Computed values

Within DFT (r2SCAN), polar orthorhombic (Pca21) HfO2 with Ce on 12.5% of the cation sites (stress-free, one quasi-random Hf28Ce4O64 cell, single domain, axis 1 the long one and 3 along the polarization as counted from fluorite) (remark: not checked against measurements) is found to have a d33 of -2.1 pm/V, a d31 of -3.8 pm/V, a d32 of -1.4 pm/V, a d15 of -3.0 pm/V, a d24 of 7.0 pm/V and a d$_{33}$,f of a substrate-clamped film along the c axis of -3.66 pm/V.
wurtzite Al0.67Sc0.33N with P on 2.08% of the anion sites (stress-free, one quasi-random Al32Sc16PN47 cell, single domain) was studied in r2SCAN+rVV10 (remark: this method missed its lab check), where its d33 equals 20.1 pm/V, its d31 equals -7.2 pm/V, its d15 equals -2.4 pm/V and its d$_{33}$,f of a substrate-clamped film along the c axis equals 11.48 pm/V.